We ran r2SCAN+rVV10 on BeBaCl4 (No. 11) and found that its electron mass (at 19° from [10−1]) is 1.1 m_e, its electron mass (along b) is 3.1 m_e and its electron mass (at 21° from [101]) is 4.4 m_e.
When Ba3SnGe2O8 (P-3m1) is calculated with r2SCAN, the electron mass (in the ab plane) is 1.5 m_e and the electron mass (along c) is 2.0 m_e.
We ran r2SCAN+rVV10 on SmCaCsCl6 (No. 163) and found that its electron mass (in the ab plane) is 7.2 m_e and its electron mass (along c) is 25 m_e.
We ran r2SCAN+U on PdCoLa2O6 (No. 14) and found that its electron mass (at 6° from c) is 2.5 m_e, its electron mass (along b) is 2.8 m_e and its electron mass (at 6° from the normal to the bc plane) is 3.4 m_e.